DFT results

## Ta2W4C3N3 (Cm)
r²SCAN results
average distance from N to its 6 nearest neighbors: 2.211 Å
average distance from C to its 6 nearest neighbors: 2.208 Å

## Ta3Nb4VC5N3 (Cm)
r²SCAN results
average distance from N to its 6 nearest neighbors: 2.234 Å
average distance from C to its 6 nearest neighbors: 2.237 Å

## Hf5CP3N (Cm)
r²SCAN results
average distance from N to its 6 nearest neighbors: 2.461 Å
average distance from P to its 6 nearest neighbors: 2.592 Å

## Hf2ZrC2N (P2/m)
PBEsol results
average distance from N to its 6 nearest neighbors: 2.301 Å
average distance from C to its 6 nearest neighbors: 2.294 Å

## ZrHf5C5N (Cm)
PBE results
average distance from N to its 6 nearest neighbors: 2.330 Å
average distance from C to its 6 nearest neighbors: 2.319 Å

## Hf5CP2N2 (Cm)
r²SCAN results
average distance from N to its 6 nearest neighbors: 2.388 Å
average distance from P to its 6 nearest neighbors: 2.526 Å